Simulation summary

Crystal  Space group  Functional  Average volume per atom [Å3/atom]
CrN$_{2}$Sc  #15  r2SCAN+rVV10  10.0
Cu$_{4}$Na$_{7}$P$_{4}$  #6  r2SCAN  20.4
Re2SiC  P63/mmc  r2SCAN  11.9
K3Au(N3)2  P-3m1  r2SCAN+rVV10  22.8
AsCrS$_{4}$  #13  PBE  23.1
AgCoP$_{2}$Se$_{6}$  #163  r2SCAN+rVV10  22.6
HgO$_{4}$Sc$_{2}$  #12  r2SCAN  14.2
CrKP$_{2}$Se$_{7}$  #5  r2SCAN  28.1
B$_{3}$O$_{6}$Sb  #5  r2SCAN+D4  10.8
CoGaMn$_{8}$  #7  r2SCAN  14.0
AsMnPd  #216  PBE  17.9
CuScPN3  Cc  HSE06  11.2
K$_{4}$O$_{4}$Rh  #87  r2SCAN  18.2
PrMn7O12  Im-3  r2SCAN  10.3
Ga$_{3}$PSe$_{3}$  #36  r2SCAN  23.5
Ba4La2Ni3O10  Fmmm  r2SCAN+U  16.1